DFT results

DFT-PBEsol predicts that the band of the Si-O stretch of O bonded to Hf and Si (mixed with the Hf-O stretch of O bonded to Hf and Si; one mode per cell) at the reacting site before the step Hf-O-H* + ZrCl4 → Hf-O-ZrCl3* + HCl (earlier: HfCl4 binds at O-H and loses Cl as HCl, then H2O replaces the grafted group's Cl with OH, releasing HCl (three times)) on Q³ α-cristobalite SiO2(101) surface (4.9 SiOH nm⁻²) (computational cell 1.6 nm² in area) (remark: not checked against measurements) has an infrared intensity (per cell, field normal to the surface) of 250 km/mol.

rev-vdW-DF2 predicts that the band of the Ge-C stretch of CH3 bonded to Ge (one mode per cell) at the reacting site before the step CH3* + H* → CH4(g) (at two bonded surface atoms (Ge-CH3 and Ge-H)) on Si(110) covered with hydrogen except at the reacting site (computational cell 1.3 nm² in area) (remark: not checked against measurements) has an infrared intensity (per cell, field normal to the surface) of 2.0 km/mol.

DFT-PBEsol gives the band of the C-C stretch of CH bonded to two C (mixed with the Si-C stretch of C bonded to two C and Si; bend of CH bonded to two C; the 3rd highest in wavenumber of 3 such; one mode per cell) at the reacting site after the step O-H* + SiPh(OMe)3 → O-SiPh(OMe)2* + MeOH on surface-hydroxylated α-Al2O3(0001) with bridge-bonded OH at an areal density of 15.3 nm⁻² (computational cell 1.4 nm² in area) (remark: not checked against measurements; the product may have lower forms) an infrared intensity (per cell, field normal to the surface) of 12 km/mol.

rev-vdW-DF2 gives the band of the O-H stretch of hydrogen-bonded OH bonded to Hf and Si (the higher in wavenumber of 2 such; one mode per cell) at the reacting site after the step O-H* + Hf(NMe2)4 → O-Hf(NMe2)3* + HNMe2 on fully OH-covered Si-face 4H-SiC(0001) surface (one OH on each surface Si) (computational cell 1.0 nm² in area) (remark: not checked against measurements; an idealized termination; the product may have lower forms) an infrared intensity (per cell, field normal to the surface) of 2.1 km/mol.

DFT-PBEsol predicts that the band of the bend of OH bonded to Ga and In (the lower in wavenumber of 2 such; one mode per cell) at the reacting site before the step O-H* + Si2Cl6 → O-Si(SiCl3)Cl2* + HCl (SiCl3 = trichlorosilyl) on amorphous InGaZnO4 with 6.9 OH per nm² (1.2 nm² cell) (remark: not checked against measurements; one small patch, and a learned potential made the glass; less sure, as it couples to atoms that were held) has an infrared intensity (per cell, field normal to the surface) of 17 km/mol.

r2SCAN+rVV10 gives the band of the symmetric N-H stretch of NH2 bonded to Si (2 modes per cell) at the reacting site after the step N-H* + HfCl4 → N-HfCl3* + HCl on β-Si3N4(10-10) with 4.5 NH2 and 4.5 NH per nm² (1.3 nm² cell) (remark: not checked against measurements; the product may have lower forms) an infrared intensity (per cell, field normal to the surface) of 17 km/mol.

r2SCAN+rVV10 predicts that the band of the rock of CH3 bonded to Si (mixed with the antisymmetric Si-C stretch of CH3 bonded to Si; the lower in wavenumber of 2 such; 2 modes per cell) at the reacting site after the step O-H* + SiMe3(NMe2) → O-SiMe3* + HNMe2 on hydroxylated m-ZrO2(-111) with 4.5 bridging OH/nm² (computational cell 1.3 nm² in area) (remark: not checked against measurements; the product may have lower forms) has an infrared intensity (per cell, field normal to the surface) of 0.0 km/mol.

r2SCAN+rVV10 predicts that the band of the antisymmetric Al-N stretch of N bonded to three Al and Si (mixed with the Si-C stretch of CH3 bonded to Al and Si; the lower in wavenumber of 2 such; one mode per cell) at the reacting site after the step SiMe3(NMe2) → SiMe3* + NMe2* on AlN(10-10) (bare) (computational cell 0.9 nm² in area) (remark: not checked against measurements; the product may have lower forms) has an infrared intensity (per cell, field normal to the surface) of 2.2 km/mol.

rev-vdW-DF2 predicts that the band of the antisymmetric Mo-C stretch of C bonded to Mo and O (3 modes per cell) at the reacting site after the step Mo(CO)6 → Mo(CO)5* + CO* on clean Cu(111) surface (computational cell 0.9 nm² in area) (remark: not checked against measurements; the product may have lower forms) has an infrared intensity (per cell, field normal to the surface) of 0.1 km/mol.

r2SCAN+rVV10 predicts that the band of the symmetric C-H stretch of CH3 bonded to Si (one mode per cell) at the reacting site after the step SiMe3* → SiMe2* + Me* (earlier: SiMe3(NMe2) dissociates at its bond to NMe2) on clean Ru(0001) surface (computational cell 1.0 nm² in area) (remark: not checked against measurements; the product may have lower forms) has an infrared intensity (per cell, field normal to the surface) of 6.9 km/mol.

rev-vdW-DF2 predicts that the band of the Al-C stretch of C bonded to Al and O (one mode per cell) at the reacting site after the step Mo(CO)6 → Mo(CO)5* + CO* on clean Al(111) surface (computational cell 1.1 nm² in area) (remark: not checked against measurements; the product may have lower forms) has an infrared intensity (per cell, field normal to the surface) of 0.2 km/mol.

r2SCAN+rVV10 predicts that the band of the bend of CH bonded to two C and two Mo (mixed with the bend of CH bonded to two C and Mo; C-C stretch of CH bonded to two C and two Mo; the 6th highest in wavenumber of 7 such; 2 modes per cell) at the reacting site after the step RuCp2 → Ru(C5H5)* + C5H5* on clean Mo(110) surface (computational cell 1.1 nm² in area) (remark: not checked against measurements; the product may have lower forms) has an infrared intensity (per cell, field normal to the surface) of 0.2 km/mol.

DFT-PBEsol gives the band of the Hf-N stretch of N bonded to two C and Hf (mixed with the rock of CH3 bonded to N; one mode per cell) at the reacting site after the step Hf(NMe2)4 → Hf(NMe2)3* + NMe2* on clean Ir(111) surface (computational cell 1.0 nm² in area) (remark: not checked against measurements; the product may have lower forms) an infrared intensity (per cell, field normal to the surface) of 6.7 km/mol.